Simulation summary

rev-vdW-DF2 gives the reaction CHCH2CHC* → CCH2CHC* + H* on Ru(0001) (remark: this method missed its lab check) a forward barrier E<sub>a</sub>,fwd, referenced to the adsorbed reactant of 0.22 eV.
optB88-vdW//rev-vdW-DF2 gives the reaction Ti(N(CH3)2)2Cl2* → Ti(CH3NCH2)(N(CH3)2)Cl2* + H* on N/Ti-terminated TiN(100) (remark: the same calculation in rev-vdW-DF2 missed its lab check; the barrier may be too low, as DFT didn't follow the whole path) a forward barrier E<sub>a</sub>,fwd, referenced to the adsorbed reactant of 1.74 eV and a saddle-point energy with respect to the gaseous reactant of -1.88 eV.